Q: What does RPBE//rev-vdW-DF2 give for Si(CH3)3(OCH(CH2N(CH3)2)(CH3)) adsorbed on Ni(111) (remark: the same calculation in rev-vdW-DF2 missed its lab check)?
A: The adsorption energy E_ads (negative = bound) is 0.46 eV and the E_f vs. CH4(g), NH3(g), H2O(g), SiH4(g) and H2(g) is 6.68 eV.

Q: What does DFT (r2SCAN) give for an O atom (bonded to 2 Ga and 1 Zn at 1.82 to 1.98 Å) in a-In–Ga–Zn–O with cation ratio In:Ga:Zn = 1:4:1 (pristine, quenched model 2) (remark: such values missed their lab check; a learned potential made the glass; the sign means little, as η is near 1)?
A: The C_Q(¹⁷O) is 3.95 MHz and the electric field gradient asymmetry parameter is 0.92.